Simulation summary

As2Se3 in C2/m, point defect Ag_As, 4i Wyckoff site, 6 Se neighbours, mean distance 2.68 Å
functional: r2SCAN+rVV10 with HSE06 band edges
remark: a further charge may be stable; this method missed its lab check
highest stable charge: 0.00 e

the aqueous oxidation of the Ge-Si bond of Ge(OH)F2-SiH3 (a cluster model of SiGe) by H2O2, 3 further explicit waters, etchant at 1 mol/L, multistep oxidation
functional: LC-ωPBE-D3(BJ)/SMD//B3LYP-D4
remark: this method missed its lab check; ωB97M-V's barriers for Ge and SiGe are far above those from measured etch rates
Gibbs energy barrier at 25 °C (largest rise from the reactants or any minimum reached first): 107.5 kJ/mol
log10 of the Eyring rate per bond in s⁻¹ (25 °C, 1 mol/L of etchant): -6.0

α-cristobalite SiO2(101) with 2.4 trimethylsilyl-capped oxygen atoms and 2.4 OH groups per nm², band of the umbrella of CH3 bonded to Si (the higher in wavenumber of 2 such; 2 modes per cell) at the reacting site after the step O-H* + HfCl4 → O-HfCl3* + HCl, supercell cross-section 1.6 nm²
functional: PBEsol
remark: such values missed their lab check in r2SCAN+rVV10; one of several forms of this termination; the product may have lower forms
harmonic wavenumber (intensity-weighted mean): 1212 cm-1

amorphous multicomponent oxide with In, Ga and Zn cations in a mole ratio of 1:3:6, In atom (bonded to 6 O at 2.08 to 2.41 Å), quenched structure 6, no defects
functional: r2SCAN with semicore states
remark: such values missed their lab check, which had only other elements; a learned potential made the glass
quadrupole coupling C_Q of ¹¹⁵In: -123 MHz

otherwise adsorbate-free GaAs(110) surface, reaction AsH2C(CH3)3(g) + Cl* → AsHC(CH3)3* + HCl(g) (exchange with a surface group; the molecule's H atom bonds to the surface group's Cl atom, and the rest of the molecule stays on the surface) at a surface Ga atom, next to an H-covered As atom, in-plane cell area 1.35 nm²
functional: rev-vdW-DF2//r2SCAN+rVV10
remark: not checked against measurements; no saddle was found
activation barrier (from the adsorbed state): 1.59 eV

decomposition of CoCl2* to CoCl* + Cl* over Co/Si-terminated CoSi(100) in the presence of preadsorbed atomic hydrogen (15.4 atoms/nm²), cell cross-section 1.17 nm^2
functional: r2SCAN+rVV10//rev-vdW-DF2
remark: the same calculation in rev-vdW-DF2 missed its lab check on clean surfaces' barriers; the barrier may be too high, as the path starts above the reactants' lowest state; the energy of spin polarization is rev-vdW-DF2's; the slab's lower magnetic state isn't used; may be off by tenths of an eV, from the treatment of spin
activation barrier from the adsorbed reactant: 1.14 eV

amorphous Si3N4 surface terminated with 4.3 NH2 and 4.3 NH groups per nm², band of the twist of NH2 bonded to Hf and Si (one mode per cell) at the reacting site after the step N-H* + HfCl4 → N-HfCl3* + HCl, supercell cross-section 1.2 nm²
functional: rev-vdW-DF2
remark: not checked against measurements; one small patch, and a learned potential made the glass; the product may have lower forms
infrared intensity (per cell, field normal to the surface): 0.1 km/mol

Zr in P63/mmc, Sc migration by the vacancy mechanism, on Zr's site, paired with a vacancy of Zr
functional: optB86b-vdW on r2SCAN geometries
remark: not checked against measurements
migration barrier (within the (001) plane): 0.62 eV
upper bound on the migration barrier (in all three dimensions): 0.64 eV
top of the highest hop in which the guest moves (above the lowest guest-vacancy pair): 0.62 eV
solute-vacancy binding energy (positive if they attract): -0.01 eV

2H-AlN, Ge_Al–V_N center, charge -1, spin 1/2, about Cs symmetry, nucleus: N with 3 Al at 1.87 to 1.90 Å and 1 Ge at 2.01 Å, 4.37 Å from the atom with the most spin, mean of 2 alike
functional: HSE06
remark: this charge is never the stable one
net p spin on the atom (in its PAW sphere): 0.015 electrons

Be-doped polar orthorhombic Hf0.5Zr0.5O2 (Pca2₁) with Be on 3.12% of cation sites and charge-compensating vacancies on 1.56% of O sites, epitaxially strained to the (111) plane of the polar phase at 0% biaxial strain, in its own lowest-energy orientation, single Zr16Hf15BeO63 SQS
functional: r2SCAN
remark: not checked against measurements
shortest edge of the pseudocubic cell: 5.056 Å
middle edge of the pseudocubic cell: 5.091 Å
longest edge of the pseudocubic cell: 5.261 Å

vapor-phase conversion of WH3(O)Cl and SiH4 into WH4(O) and SiH3Cl by exchange of ligands
functional: r2SCAN-D4//ωB97X-D3(BJ)
remark: not checked against measurements
reaction enthalpy at 298 K: 114.8 kJ/mol

F absorbed interstitially just under the (111) surface of Mo, F adlayer at 9.7 at./nm² (5 at./cell), most weakly held atom buried at its energetically preferred site 2.15–4.3 Å down, rest of the layer still on the surface
functional: rev-vdW-DF2
remark: metastable, as a structure with another adatom moved lies lower
vibrational frequency of F in the fixed host (lowest of three modes): 343 cm⁻¹
vibrational frequency of F in the fixed host (middle of three modes): 497 cm⁻¹
vibrational frequency of F in the fixed host (highest of three modes): 547 cm⁻¹